* rhombohedral Pd2CaSr7O12 [R32, #155]: DFT-r2SCAN pressure coefficient of the band gap dE_g/dP 5.2 meV/GPa, calculated dE_g/d ln V -0.56 eV, calculated V(∂Eg^dir/∂V) -0.56 eV, bulk modulus B 107 GPa
* MgHf12In3 [P4/mmm]: DFT-r2SCAN volume 21.5 Å^3/atom
* monoclinic Y4S3 [C2/m, #12]: DFT-HSE06 calculated band gap 0.00 eV
* orthorhombic Zn5Au2La [Immm, #71]: DFT-r2SCAN orbital-resolved DOS at EF for La 5d (eV⁻¹ per La atom) 0.97, orbital-resolved DOS at EF for La 4f (eV⁻¹ per La atom) 0.14, orbital-resolved DOS at EF for Au 5d (eV⁻¹ per Au atom) 0.068, orbital-resolved DOS at EF for Zn 3d (eV⁻¹ per Zn atom) 0.007
* Sr2CeO4 [Pbam]: DFT-r2SCAN Bader volume averaged over Sr sites 17.1 Å³, Bader volume averaged over Ce sites 16.1 Å³, Bader volume averaged over O sites 16.0 Å³
* monoclinic IrNi5 [Cm, #8]: DFT-r2SCAN shortest Ni–Ni distance 2.45 Å, shortest Ni–Ir bond length 2.51 Å
* tetragonal Sn2MgY2 [P4/mbm, #127]: DFT-r2SCAN average Bader charge of Y 1.51 e, average Bader charge of Mg 1.11 e, average Bader charge of Sn -2.06 e
* Cs3CuTeS9 [Cmce]: r2SCAN+rVV10 occupation n_5p per Te atom 3.3, occupation n_3p per S atom 4.5, barycentre of the filled part of the S 3p band referenced to the valence band edge Ev -3.40 eV